First-principles data

DSH run on C12H10Cl2ZnN2O4 in P-1, No. 2 finished: calculated smallest valence-to-conduction band gap at the same k-point = 5.980 eV
DFT (PBEsol) run on magnesium chloride, sheet, biaxially strained in plane by +1% finished: hole conductivity effective mass (directional harmonic mean) = 0.980 m₀, ΔE vs. the undeformed cell = 1.103 meV/atom, mean in-plane 2D stress (positive = tensile) = 0.479 N/m